Q: What does r²SCAN give for Ag2ZnGeS4 [Pmn21, no. 31]?
A: The specific heat capacity at constant volume c_V (T = 298 K) is 0.378 kJ/(kg K).

Task: estimate the r²SCAN result for K2ZnCr4O14·2H2O [P-1, no. 2].
Answer: ε_∞ 3.00, ionic dielectric constant 3.54, RI 1.73, optical anisotropy Δn 0.166, sub-bandgap reflectance 0.072 and electronic polarizability volume 34.6 Å³ per formula unit

Task: estimate the r²SCAN result for O3-type NaCrS2 [R-3m, no. 166] (at 300 K).
Answer: 50% thermal conductivity accumulation frequency at 100 nm grain size 124 cm⁻¹ and 90% thermal conductivity accumulation frequency at 100 nm grain size 255 cm⁻¹

Task: estimate the r2SCAN with spin–orbit coupling result for mobile electrons in fergusonite YNbO4 [C2/c, no. 15].
Answer: maximum PF/τ at 300 K 18 ×10¹⁰ W/(m K² s), maximum PF/τ at 600 K 36 ×10¹⁰ W/(m K² s) and maximum PF/τ at 900 K 41 ×10¹⁰ W/(m K² s)

Q: What does r²SCAN give for LuZnPO [R-3m, no. 166] (at 600 K)?
A: The lattice component of thermal conductivity (κ_l) is 3.0 W/(m K), the lattice thermal conductivity κ_pure of isotopically pure material is 3.0 W/(m K), the κ_ph with boundary scattering for 100 nm grains is 2.3 W/(m K), the lattice heat diffusivity is 1.2 mm²/s, the heat capacity at constant volume (C_v) is 2.54 MJ/(m³ K) and the heat-capacity-weighted anharmonic phonon linewidth as a percentage of frequency is 4.5.

Task: estimate the r²SCAN result for 51R-SiC.
Answer: Kurtz–Perry effective second-harmonic generation coefficient d_KP 5.84 pm/V, largest nonlinear optical coefficient d with fundamental and second harmonic polarised in the same direction 9.17 pm/V and Miller's ratio 0.033 pm/V

Task: estimate the r²SCAN result for NdNi2Al3 [P6/mmm, no. 191].
Answer: average on-site harmonic force constant for neodymium 121 N/m, average on-site harmonic force constant for nickel 80 N/m and average on-site harmonic force constant for aluminum 129 N/m

Task: estimate the r2SCAN with spin–orbit coupling result for mobile electrons in Ba5Bi2O2 [P4/mmm, no. 123] (remark: The undoped crystal's own electrons and holes change the coefficient by 10 μV/K or more up to 10¹⁸ per cm³ at 300 K, up to 10¹⁹ at 600 K and up to 10²⁰ at 900 K, and the second set's often at heavier doping and lower temperature too. Those values, of which some even have their sign reversed, hang on the gap, and on giving electrons and holes the same relaxation time. r2SCAN usually makes a gap too narrow. HSE06 gives these bands a gap of 0.16 eV).
Answer: 300 K Seebeck coefficient when doped to 1e+18 carriers per cubic centimeter -74 uV/K, 300 K Seebeck coefficient when doped to 1e+19 carriers per cubic centimeter -137 uV/K and 300 K Seebeck coefficient when doped to 1e+20 carriers per cubic centimeter -47 uV/K